Calculations on Ru on the Ga site in ordered Ga0.25Al0.75P (#215) (atomically ordered alloy) with r²SCAN (remark: the spin is unsure) yield a Ru local moment for q = -2 (PAW sphere) of 1.60 μ_B.
Calculations on a Ru interstitial defect in ordered GeSe0.25S0.75 (#2) (atomically ordered alloy) with r2SCAN+rVV10 (remark: the spin is unsure; a lower state may be missing) yield a Ru local moment for q = -1 (PAW sphere) of 0.28 μ_B.